First-principles data

## Ni-Au-In compound NiAuIn₂ [#12]
DFT (PBE) results
remark: doubtful: it includes the strain energy of another functional's geometry
formation energy per atom: -0.1 eV/atom

## antifluorite Mg2Sn [Fm-3m], (111) surface, 11.7 Å film
optB88-vdW results
surface energy γ: 0.6 J m⁻²

## SnGeSi [#156], bismuth incorporated on the tin sublattice (next to 4 Si), sublattice concentration 1/8
WC results
average DOS within approximately ±0.4 eV of the Fermi level: 0.205 states/eV per atom

## zinc-blende scandium nitride [#216], sulfur incorporated on the nitrogen sublattice, sublattice concentration 1/16
DFT (PBE) results
total magnetic moment per cell: 0.995 μ_B
maximum local spin moment: 0.057 μ_B